{"compound": "TiRu6Al5", "space_group": "Cmmm", "system": "(010) surface, 6.3 Å film", "method": "optPBE-vdW", "remark": "doubtful: it includes the strain energy of another functional's geometry", "surface energy γ [J m⁻²]": 2.3}
{"compound": "Bi2O2S (100) surface", "space_group": "Pnnm, orthorhombic", "system": "5.7 Å thin film", "method": "r2SCAN+rVV10", "computed lowest direct bandgap [eV]": 1.725}
{"compound": "Al3Rh2Nb (110) surface", "space_group": "P4/mmm, tetragonal", "system": "8.3 Å thin film", "method": "DFT-HSE06", "average DOS within approximately ±0.2 eV of the Fermi level [states/eV per atom]": 0.469}
{"compound": "V2Se3", "space_group": "Cm, monoclinic", "system": "Ti_V (site 2 of 3), site fraction 1/12", "method": "DFT-PBEsol", "average DOS within approximately ±0.4 eV of the Fermi level [states/eV per atom]": 0.709, "total magnetization of the cell [μ_B]": 0.000, "largest local spin magnetic moment μ_spin [μ_B]": 0.000}
{"compound": "ordered Cd0.8Zn0.2S0.8Se0.2", "space_group": "R3m, rhombohedral", "method": "sX-LDA", "computed lowest direct bandgap [eV]": 1.740}
{"compound": "NiPtFe2", "space_group": "I4/mmm, tetragonal", "method": "DFT-HSE06", "average DOS within approximately ±0.2 eV of the Fermi level [states/eV per atom]": 0.432, "near-E_F spin polarization [%]": -56.83, "largest local spin magnetic moment μ_spin [μ_B]": 3.347}
{"compound": "Mn2Mg25Se27", "space_group": "R3m, rhombohedral", "system": "distant pair", "method": "DFT-PBEsol", "total magnetization of the cell [μ_B]": 10, "largest local spin magnetic moment μ_spin [μ_B]": 4.257, "binding energy E_b of the defect pair (negative for attraction) [eV]": -0.002}
{"compound": "MnSe", "space_group": "P63mc", "system": "(10-10) surface, 14.3 Å film", "method": "PBEsol+U", "remark": "not the ground state", "magnetic moment per atom [μB/atom]": 2.5}